Simulation summary

| Formula | System | Theory | Remark | log10 of the net turnover frequency in s⁻¹ at 150 °C, neglecting competing reactions | log10 of the net turnover frequency in s⁻¹ at 250 °C, neglecting competing reactions | log10 of the net turnover frequency in s⁻¹ at 350 °C, neglecting competing reactions | log10 of the net turnover frequency in s⁻¹ at 450 °C, neglecting competing reactions |
|---|---|---|---|---|---|---|---|
| Ru(0001) (clean surface) | reaction C6H13S* + H2 → HexSH + H* at a full inhibitor layer of hexanethiol (bound by HexSH → C6H13S* + ½ H2; 5.7 per nm²), 1.57 nm² supercell, gas pressure 10 Pa | transition-state theory on r2SCAN+rVV10 | this method missed its lab check on layers' densities and losses; a higher saddle may lie on the way; a lower path may exist; the loss may only thin the layer | -16.8 | -11.8 | -8.5 | -6.1 |